[r2SCAN meta-GGA] chalcopyrite BeSiN2: refractive index for light polarized perpendicular to the c axis = 2.072, n (E ∥ c) = 2.081
[r2SCAN with HSE06 band edges] triclinic Mg4 N4 Zr1 (space group P-1, triclinic), native Zr interstitial, optimal growth conditions for forming the defect (remark: further charges may be stable): formation energy with the Fermi level at midgap = 1.71 eV
[r2SCAN with HSE06 band edges] PbTiO3 (space group C2/c), Ni on Ti's site, site 4e at 0 0.7 0.25, in the growth that favours it most (remark: further charges may be stable): formation energy at the VBM for charge state +4 = -0.96 eV, formation energy at the VBM for charge state +3 = -0.55 eV, formation energy at the VBM for charge state +2 = -0.19 eV, formation energy at the VBM for charge state +1 = 0.54 eV
[r2SCAN meta-GGA] tetragonal In3 Sr5 (space group I4/mcm, tetragonal): R at λ = 450 nm = 49 %, R at λ = 550 nm = 64 %, R at λ = 633 nm = 58 %, R at λ = 650 nm = 56 %
[HSE06 with spin–orbit coupling] CsGaS2-mC16, CB electrons: Seebeck coefficient (1e+20 cm⁻³ doping, 300 K) = -186 uV/K
[r2SCAN with HSE06 band edges] HfZrO4 (space group Cmmm), C on Zr's site, in the growth that favours it most: formation energy with the Fermi level at midgap = 2.51 eV
[r2SCAN with spin–orbit coupling] Mn2Fe3 (space group P4/mmm): anisotropy constant K = -2.10 MJ/m³, MAE = -0.17 meV per magnetic atom
[HSE06 with spin–orbit coupling] Zr3AlC2 MAX phase (space group P63/mmc): σcc/τ at zero doping and T = 300 K = 81 ×10¹⁸ per Ω m s, σcc/τ at zero doping and T = 600 K = 86 ×10¹⁸ per Ω m s, σcc/τ at zero doping and T = 900 K = 91 ×10¹⁸ per Ω m s
[HSE06 with spin–orbit coupling] orthorhombic Sn4 Sr1 Te5 (space group Immm, orthorhombic), hole transport: peak τ-scaled power factor σS²/τ at 300 K = 16 ×10¹⁰ W/(m K² s)
[r2SCAN with spin–orbit coupling] cubic Fe1 Nb6 Sn1 (space group Pm-3, cubic): anisotropy constant K = 0.11 MJ/m³, MAE = 0.10 meV per magnetic atom
[r2SCAN meta-GGA] cubic Ir3 La4 (space group I-43d, cubic): iridium electric field gradient (Vzz) = -23.6 ×10²¹ V/m², Ir-site field-gradient asymmetry parameter = 0.00
[r2SCAN meta-GGA] monoclinic Ba8 Pt2 Rh1 Zn1 (space group P2/m, monoclinic): Rh-site field-gradient asymmetry parameter = 0.69, platinum electric field gradient (Vzz) = -5.57 ×10²¹ V/m², Pt-site field-gradient asymmetry parameter = 0.76, zinc electric field gradient (Vzz) = 1.06 ×10²¹ V/m², Zn-site field-gradient asymmetry parameter = 0.94